| crystal | symmetry | theory | result |
|---|---|---|---|
| SrSe<sub>3</sub> | No. 41 | r²SCAN+rVV10 shifted to the HSE06 gap | index of refraction along a at a wavelength of 589 nm 2.67; real part of the refractive index for E ∥ b at 589 nm 3.09; refractive index along the c axis at 589 nm 3.03 |
| GaTaO<sub>4</sub> | No. 60 | r²SCAN shifted to the HSE06 gap | index of refraction along a at a wavelength of 589 nm 2.21; real part of the refractive index for E ∥ b at 589 nm 2.15; refractive index along the c axis at 589 nm 2.16 |
| LaAsSe3 | Pnma | r²SCAN shifted to the HSE06 gap | index of refraction along a at a wavelength of 589 nm 5.39; real part of the refractive index for E ∥ b at 589 nm 5.76; refractive index along the c axis at 589 nm 5.11 |
| C<sub>16</sub>H<sub>18</sub>O<sub>4</sub> | No. 14 | r²SCAN+rVV10 shifted to the HSE06 gap | RI at 589 nm (14° from the c axis) 1.67; real part of the refractive index for E ∥ b at 589 nm 1.72; refractive index at 589 nm in a direction 21° from the a axis 1.93 |
| Y2W2O9 | Pbcn | r²SCAN shifted to the HSE06 gap | index of refraction along a at a wavelength of 589 nm 2.21; real part of the refractive index for E ∥ b at 589 nm 2.19; refractive index along the c axis at 589 nm 2.12 |
| Tl<sub>2</sub>Pb<sub>2</sub>Se<sub>3</sub> | No. 12 | r²SCAN+rVV10 shifted to the HSE06 gap | RI at 589 nm (36° from the c axis) 4.73; real part of the refractive index for E ∥ b at 589 nm 4.97; refractive index at 589 nm in a direction 32° from the a axis 5.49 |
| Tl<sub>2</sub>PtBr<sub>2</sub>Cl<sub>4</sub> | No. 139 | r²SCAN+rVV10 shifted to the HSE06 gap | n(E ⊥ c) at 589 nm 2.33; refractive index along the c axis at 589 nm 2.47 |
| RbLiFe<sub>2</sub>Br<sub>8</sub> | No. 12 | r²SCAN+U+rVV10 shifted to the HSE06 gap | refractive index at 589 nm in a direction 27° from the a axis 1.97; n(589 nm, E nearly ⊥ ac) 1.99; RI at 589 nm (37° from the c axis) 2.01 |
| C32H36N2 | P-1 | r²SCAN+rVV10 shifted to the HSE06 gap | refractive index at 589 nm in a direction 51° from the b axis 1.60; RI at 589 nm (28° from the c axis) 1.91; refractive index at 589 nm in a direction 37° from the a axis 3.11 |
| NaRaBO3 | C2/m | r²SCAN shifted to the HSE06 gap | RI at 589 nm (35° from the c axis) 1.72; real part of the refractive index for E ∥ b at 589 nm 1.75; refractive index at 589 nm in a direction 27° from the a axis 1.75 |
| Cu<sub>3</sub>In<sub>3</sub>O<sub>8</sub> | No. 14 | r²SCAN shifted to the HSE06 gap | refractive index nearly perpendicular to (100) at a wavelength of 589 nm 2.85; RI at 589 nm (3° from the c axis) 4.01; real part of the refractive index for E ∥ b at 589 nm 4.43 |
| Sr<sub>2</sub>AlSiP | No. 11 | r²SCAN+rVV10 shifted to the HSE06 gap | real part of the refractive index for E ∥ b at 589 nm 3.02; refractive index at 589 nm nearly normal to the ab plane 3.38; refractive index at 589 nm in a direction 6° from the a axis 3.81 |
| Pb(HF)<sub>2</sub>(AsF<sub>6</sub>)<sub>2</sub> | No. 2 | r²SCAN shifted to the HSE06 gap+SOC | RI at 589 nm (9° from the c axis) 1.46; refractive index at 589 nm in a direction 26° from the a axis 1.47; refractive index at 589 nm in a direction 43° from the b axis 1.49 |
| Cs<sub>8</sub>Au<sub>3</sub>Br<sub>4</sub> | No. 12 | r²SCAN+rVV10 shifted to the HSE06 gap | RI at 589 nm (18° from the c axis) 1.74; real part of the refractive index for E ∥ b at 589 nm 1.78; refractive index at 589 nm in a direction 27° from the a axis 1.90 |
| Ca3Cr2O8 | C2 | r²SCAN+U shifted to the HSE06 gap | refractive index at 589 nm in a direction 6° from the a axis 2.22; real part of the refractive index for E ∥ b at 589 nm 2.36; refractive index at 589 nm nearly normal to the ab plane 2.44 |
| CsK<sub>2</sub>InO<sub>3</sub> | No. 12 | r²SCAN shifted to the HSE06 gap | RI at 589 nm (40° from the c axis) 1.75; real part of the refractive index for E ∥ b at 589 nm 1.80; refractive index at 589 nm in a direction 49° from the a axis 1.81 |
| LiTiSi<sub>2</sub>O<sub>6</sub> | No. 15 | r²SCAN+U shifted to the HSE06 gap | refractive index at 589 nm in a direction 48° from the a axis 1.74; real part of the refractive index for E ∥ b at 589 nm 1.76; RI at 589 nm (28° from the c axis) 1.77 |
| K4Mo3O7(O2)4·2H2O | P-1 | r²SCAN shifted to the HSE06 gap | n(589 nm, E nearly ⊥ ac) 1.80; refractive index at 589 nm in a direction 9° from the a axis 1.82; RI at 589 nm (11° from the c axis) 1.85 |
| C<sub>10</sub>H<sub>10</sub>N<sub>12</sub>O<sub>2</sub>Zn | No. 14 | r²SCAN+rVV10 shifted to the HSE06 gap | RI at 589 nm (49° from the c axis) 1.53; real part of the refractive index for E ∥ b at 589 nm 1.89; refractive index at 589 nm in a direction 31° from the a axis 2.08 |
| C<sub>3</sub>H<sub>7</sub>N<sub>2</sub>O<sub>4</sub>PS | No. 14 | r²SCAN+rVV10 shifted to the HSE06 gap | RI at 589 nm (39° from the c axis) 1.51; refractive index at 589 nm in a direction 36° from the a axis 1.77; real part of the refractive index for E ∥ b at 589 nm 1.78 |
| LiScGeSe<sub>3</sub> | No. 11 | r²SCAN+rVV10 shifted to the HSE06 gap | refractive index at 589 nm in a direction 31° from the a axis 2.96; RI at 589 nm (21° from the c axis) 3.50; real part of the refractive index for E ∥ b at 589 nm 3.68 |
| K<sub>3</sub>NpSb<sub>2</sub>Se<sub>6</sub> | No. 12 | r²SCAN+rVV10 shifted to the HSE06 gap | refractive index n for 589 nm light polarised normal to (001) 2.77; real part of the refractive index for E ∥ b at 589 nm 3.20; index of refraction along a at a wavelength of 589 nm 3.20 |
| NaMgPuCl6 | P-31c | r²SCAN+rVV10 shifted to the HSE06 gap | n(E ⊥ c) at 589 nm 1.70; refractive index along the c axis at 589 nm 1.66 |
| MnSO<sub>4</sub> | No. 2 | r²SCAN+U shifted to the HSE06 gap | refractive index at 589 nm in a direction 31° from the b axis 1.63; RI at 589 nm (46° from the c axis) 1.66; refractive index at 589 nm in a direction 11° from the a axis 1.67 |